Calculated properties

* Hf-Pt-Co-Ni compound HfPtCo₂Ni₂ (space group Imm2, #44), 3:3 superlattice: DFT (PBEsol) net magnetization 0.52 μ_B/atom
* palladium telluride Pd₂Te (space group P6₃/mmc, #194): DFT-LDA mean density of states in a window of roughly ±0.4 eV centred on EF 0.504 states/eV per atom
* Co1 S1 Se1 (space group Pmn2₁, #31): PBEsol+DMFT largest instantaneous d-shell moment m_inst 1.504 Bohr magnetons
* Ag1 Au1 Ba2 F2 O4 Sr2 (space group C2/m, #12), 4:4 superlattice: r2SCAN meta-GGA V/N 20.9 Å³/atom
* Ba-Pt-Pd-Au compound Ba₃PtPd₄Au₄ (space group C2/m, #12), 1:1 superlattice: r2SCAN meta-GGA ρ 11.69 g/cm³, mean nearest-neighbour distance 2.904 Å, unit cell dimension a 9.817 Å, lattice parameter b 5.753 Å, unit-cell parameter c 9.705 Å, lattice angle β of the conventional cell 109.2 deg
* Ag2InGaO4 (space group P2/m), 1 + 1 superlattice: HSE06 hybrid DFT harmonic average of the effective mass of holes over crystal directions 0.714 mₑ
* InAu2Bi (space group Amm2): BEEF-vdW V/N 24.8 Å³/atom
* ordered ZrCuSn₀.₅Si₀.₅P (space group P4̄m2, #115): r2SCAN meta-GGA calculated E_gap 0.00 eV
* As1 B4 P2 Sb1 (space group Pm, #6), 1:1 superlattice: HSE06 hybrid DFT enthalpy of formation -0.11 eV/atom
* yttrium silver silicide YAgSi (space group P6₃/mmc, #194): r2SCAN+SOC calculated E_gap 0.00 eV
* B2 RhAl (space group Pm-3m): DFT-LDA mean density of states in a window of roughly ±0.4 eV centred on EF 0.336 states/eV per atom
* ordered ScPtPdZn₀.₅Cd₀.₅ (space group P4̄m2, #115), 2:2 superlattice: BEEF-vdW V/N 17.1 Å³/atom
* ordered Mg₀.₅Cd₀.₅CoNiIn (space group P4̄m2, #115), 1:1 superlattice: DFT (PBEsol) enthalpy of formation 0.01 eV/atom
* Zr-Sc-Co-Ga compound Zr₂Sc₂Co₃Ga (space group P4mm, #99), 2:2 superlattice: SOGGA11 mean density of states in a window of roughly ±0.4 eV centred on EF 0.735 states/eV per atom, spin polarization around the Fermi energy 8.16 %, highest spin magnetic moment among all atomic sites 0.926 Bohr magnetons
* HgGeSb2 (space group I-42d): r2SCAN meta-GGA mean density of states in a window of roughly ±0.4 eV centred on EF 0.087 states/eV per atom
* ordered Hf₀.₅Ti₀.₅GeO₄ (space group I4̄, #82), 1:1 superlattice: HSE06 hybrid DFT median of the optical transition energies 9.638 eV
* ordered Zr₀.₅Ti₀.₅GeO₄ (space group P2/c, #13), 2:2 superlattice: MS2 electron effective mass m* 4.93 mₑ
* Nb-Ni-Ru compound Nb₂NiRu (space group P4/mmm, #123), 1:1 superlattice: DFT-LDA (remark: doubtful: it includes the strain energy of another functional's geometry) enthalpy of formation -0.16 eV/atom
* ordered InAl₀.₅Ga₀.₅Se₃ (space group R3m, #160), 2:2 superlattice: rev-vdW-DF2 electron effective mass m* 0.11 mₑ
* yttrium lutetium tantalum nitride YLuTa₂N₄ (space group P6̄m2, #187), 2:2 superlattice: r2SCAN+rVV10 mean density of states in a window of roughly ±0.4 eV centred on EF 0.031 states/eV per atom
* TaIrP (space group Pnma): r2SCAN meta-GGA enthalpy of formation -0.69 eV/atom
* ordered In₀.₅Ga₀.₅As (space group P3m1, #156), 2:2 superlattice: MACE-MPA-0+D3(BJ) (machine-learned potential) bulk modulus 59 GPa
* Hf1 Nb1 Se2 Te2 (space group P3m1, #156): HSE06 hybrid DFT (remark: doubtful: it includes the strain energy of another functional's geometry) enthalpy of formation -0.95 eV/atom
* HfZrO4 (space group Pm), 3 + 3 superlattice: r2SCAN meta-GGA (remark: doubtful) harmonic average of the effective mass of holes over crystal directions 2.910 mₑ